{"formula": "rhombohedral Al2MgO6Sn", "sg": "R3, No. 146", "xc": "DFT-r2SCAN", "electron density of states mass [m_e]": 0.41, "effective density of conduction states at 300 K [per cm³]": 6.5e+18, "distance to the next conduction band [eV]": 4.13, "hole mass [m_e]": 3.0, "hole density of states mass [m_e]": 8.3, "effective density of valence states at 300 K [per cm³]": 6e+20}